DFT results

| Compound | Symmetry | Theory | Wavenumber of the lowest-lying optical phonon at the Brillouin zone centre (negative if imaginary) [1/cm] |
|---|---|---|---|
| InAlSe₂ | P4/mmm | PBEsol | 50.78 |